First-principles data

- otherwise H-terminated Si(001)-(2×1), reaction F* + H* → HF(g) (recombinative desorption) at the two atoms of one dimer (Si-F and Si-H), calculated in a cell of 2.36 square nanometers: r2SCAN+rVV10 (remark: the saddle may be that of another motion) change in the cell's outward dipole (at the transition state, from the surface before the step) -0.14 e Å, Hirshfeld charge of the reacting F atom (at the transition state) -0.21 e, Hirshfeld charge of the reacting H atom (at the transition state) 0.12 e